Calculations on an isolated P⁰–Ge⁰ atom pair (unrestricted formalism, lowest electronic state obtained) with scalar-relativistic r2SCAN yield a twice the total spin projection (2S_z) at 1.8 Å of 1 and a twice the total spin projection (2S_z) at 2 Å of 1.
Calculations on an isolated S⁰–Hf⁰ atom pair (unrestricted formalism, lowest electronic state obtained) with scalar-relativistic CCSD(T) (remark: unlike r2SCAN's) yield a twice the total spin projection (2S_z) at 0.9 Å of 0.00 and a twice the total spin projection (2S_z) at 1.2 Å of 2.